With r²SCAN ΔSCF on r²SCAN+rVV10 geometries, we obtain for a C atom (in CH3; bonded to 3 H, and to 3 Mo of the surface) of reacted SiMe3F (split into C2H6FSi (on Mo) and CH3 (on Mo)) on adsorbate-free Mo (110) facet (coverage = 0.89/nm2) (remark: not checked against measurements; other products may be lower) a core-level C 1s binding-energy shift (relative to C bonded to 3 H and Si in gaseous SiMe3F, after adding the adsorbate-free surface's work function) of -1.34 eV, an initial-state part of the C 1s shift (relative to C bonded to 3 H and Si in gaseous SiMe3F, after adding the adsorbate-free surface's work function) of 2.11 eV and a final-state (screening) part of the C 1s shift (relative to C bonded to 3 H and Si in gaseous SiMe3F, after adding the adsorbate-free surface's work function) of -3.45 eV.
Calculations on gaseous FeCpEt(CO)2 (name: dicarbonyl(cyclopentadienyl)(ethyl)iron) with ωB97M-V//ωB97X-D3(BJ) (remark: not checked against measurements; the double hybrid and the other functionals disagree) yield an adiabatic electron affinity of 0.26 eV.
Calculations on the band of the symmetric C-H stretch of CH3 bonded to O (2 modes per cell) at the reacting site after the step O-Hf(OMe)3* + H2O → O-Hf(OH)(OMe)2* + MeOH (earlier: Hf(OMe)4 monomer binds at O-H and loses OMe as MeOH) on Q³ α-cristobalite SiO2(101) surface (4.9 SiOH nm⁻²) (slab model with a cell area of 1.6 nm²) with r²SCAN+rVV10 (remark: not checked against measurements; the product may have lower forms) yield an integrated IR absorption intensity per cell, polarised along the surface normal of 59 km/mol.
Calculations on the gas-phase dissociative electron attachment e⁻ + AgCl(PMe3) → AgCl⁻ + PMe3 with CCSD(T)//ωB97X-D3(BJ) (remark: not checked against measurements) yield a thermodynamic energy threshold E_thr at 0 K of 0.38 eV.
Calculations on a single Au adatom on Ir(110) with r²SCAN+rVV10 (remark: this method missed its lab check on metal adatoms; the program warned about an electronic state; the slab's magnetism may be an artefact) yield an E_ad, free-atom reference (negative for exothermic adsorption) of -4.186 eV.
With DFT-LDA, we obtain for HfO2:Ti (6.25 cat%) in the monoclinic P21/c phase (epitaxial constraint: polar phase (001), biaxial strain +2%, orientation of lowest energy for this phase, 1 SQS, Hf30Ti2O64) (remark: not checked against measurements) a film energy relative to the polar orthorhombic phase (Pca2_1) film of -84.7 meV per formula unit.
With LC-ωPBE-D3(BJ)/SMD//B3LYP-D4 with no outer waters, we obtain for the aqueous equilibrium [Co(NH2OH)2(H2O)4]²⁺ + NH2OH ⇌ [Co(NH2OH)3(H2O)3]²⁺ + H2O (ligand, in any protonation state: hydroxylamine) (remark: the same calculation in ωB97M-V/SMD missed its lab check; the method's mean absolute error on like measurements is 10.4 log units) a decadic logarithm of the complexation constant at 25 °C of 2.5.
With rev-vdW-DF2//r²SCAN+rVV10, we obtain for the reaction Hf* + F* + Sn(acac)2(g) → Hf(acac)* + SnF(acac)(g) at a top Hf atom (originally bonded to 6 F; already out on the surface, 6.3 Å from its lattice site) on fluorinated monoclinic HfO2(-111) surface at a F coverage of 18.3 nm⁻² (after surface restructuring, in a cell of 1.31 nm²) (remark: not checked against measurements; the surface has many rebuilt forms, and lower ones may exist; the surface is metastable, as it has a lower form) a reaction energy of ligand uptake of -1.01 eV.